Calculated properties

## Hf3AuCu2Zn3 (space group P-62m), (10-10) face, 6.0 Å thick layer
MACE-MPA-0 (machine-learned potential) results
surface energy: 1.79 J/m²

## AgCu4Zn5 (space group P4/mmm), (1 1 0) face, 6.0 Å thick layer
SG4 results
remark: doubtful: it includes the strain energy of another functional's geometry
surface energy: 1.43 J/m²

## LaScPd2Ga2 (space group P-3m1), (10-10) surface, 15.4 Å film
mBEEF results
remark: doubtful: it includes the strain energy of another functional's geometry
surface energy: 1.50 J/m²

## W2MoGe2Si4 (space group I4mm), (1 1 0) face, 6.9 Å thick layer
HSE06 results
remark: doubtful: it includes the strain energy of another functional's geometry
surface energy: 2.39 J/m²

## YBO2Se (space group Cmc2_1), (1 0 0) face, 8.4 Å thick layer
HSE06 results
surface energy: 0.44 J/m²

## KGdS2 (space group R-3m), (11-20) face, 8.1 Å thick layer
LDA results
remark: doubtful: it includes the strain energy of another functional's geometry
surface energy: 0.85 J/m²

## Hf4NiAl (space group P4/mcc), (1 0 1) face, 6.1 Å thick layer
r2SCAN+rVV10 results
remark: doubtful: it includes the strain energy of another functional's geometry
surface energy: 2.19 J/m²

## BeCd2SeTe2 (space group Imm2), (0 1 0) face, 6.4 Å thick layer
HSE06 results
surface energy: 0.32 J/m²

## SrInAlTe4 (space group P4/nbm), (1 0 0) face, 12.4 Å thick layer
TM results
remark: doubtful: it includes the strain energy of another functional's geometry
surface energy: 0.29 J/m²

## Pd4AgSn (space group C2/m), (100) surface, 12.6 Å film
PBEsol results
surface energy: 1.66 J/m²

## Mo2Zn (space group P-3m1), (10-10) face, 15.3 Å thick layer
LDA results
remark: doubtful: it includes the strain energy of another functional's geometry
surface energy: 3.42 J/m²

## LiO2 (space group Pbca), (1 0 0) face, 7.7 Å thick layer
LDA results
remark: doubtful: it includes the strain energy of another functional's geometry
surface energy: 0.65 J/m²